According to r2SCAN+rVV10, the point defect Te_Bi (q = 0) (site 1 of 3) in Ge2Bi3SbTe8 (P1) (28 atoms per supercell) has a mean outward NN displacement Δr around the defect of 0.015 Å and a largest displacement of a host atom of 0.364 Å.

At the r2SCAN meta-GGA level, a neutral Al vacancy (site 3 of 4) in In2Al4P5As (P3m1) (48-atom cell) shows a mean outward NN displacement Δr around the defect of 0.048 Å and a largest displacement of a host atom of 0.259 Å.

According to r2SCAN+rVV10, the point defect Te_S (q = 0) (site 3 of 3) in ordered PdTe1.25S0.75 (P3m1) (36 atoms per supercell) has a mean outward NN displacement Δr around the defect of 0.089 Å and a largest displacement of a host atom of 0.217 Å.

At the r2SCAN meta-GGA level, the point defect V_Co (q = 0) (next to 8 Co and 4 Ti) in TiIrCo6 (P4/mmm) (32 atoms per supercell) (remark: doubtful) shows a mean outward NN displacement Δr around the defect of -0.019 Å and a largest displacement of a host atom of 0.136 Å.

According to r2SCAN meta-GGA, the point defect V_Sb (q = 0) (site 2 of 2) in Al5Sb3Te3 (Pmm2) (44 atoms per supercell) has a mean outward NN displacement Δr around the defect of -0.165 Å and a largest displacement of a host atom of 0.692 Å.

At the r2SCAN meta-GGA level, the point defect V_B (q = 0) in InAlB2N4 (Pmm2) (32 atoms per supercell) shows a mean outward NN displacement Δr around the defect of 0.496 Å and a largest displacement of a host atom of 0.586 Å.

According to r2SCAN meta-GGA, the point defect Ga_Al (q = 0) (site 2 of 6) in ScGaAl6N8 (Pm) (32 atoms per supercell) has a mean outward NN displacement Δr around the defect of 0.047 Å and a largest displacement of a host atom of 0.051 Å.

At the r2SCAN meta-GGA level, the point defect V_Mo (q = 0) in TaNb2W4Mo (Pmmm) (32 atoms per supercell) shows a mean outward NN displacement Δr around the defect of -0.046 Å and a largest displacement of a host atom of 0.070 Å.

At the r2SCAN meta-GGA level, the point defect W_Co (q = 0) (next to 4 Al, 4 Co and 4 W) in TiWCo3Al3 (P-4m2) (32 atoms per supercell) shows a mean outward NN displacement Δr around the defect of 0.056 Å and a largest displacement of a host atom of 0.144 Å.

At the r2SCAN+D3(BJ) level, a neutral Se-on-Sb antisite (site 3 of 3) in InSb3SeTe5 (R3m) (40-atom cell) shows a mean outward NN displacement Δr around the defect of 0.051 Å and a largest displacement of a host atom of 0.292 Å.

At the r2SCAN meta-GGA level, a neutral Pt vacancy (next to 8 Al and 2 Cu) in IrPt2CuAl8 (C222) (36-atom cell) shows a mean outward NN displacement Δr around the defect of -0.082 Å and a largest displacement of a host atom of 0.164 Å.

At the r2SCAN meta-GGA level, a neutral Se-on-Sn antisite in Ag4Sn3Se8 (R-3m) (30-atom cell) shows a mean outward NN displacement Δr around the defect of -0.020 Å and a largest displacement of a host atom of 0.048 Å.